Simulation summary

* PdPtSi (space group P-62m), (11-21) slab: r²SCAN specific surface energy 1.51 J/m2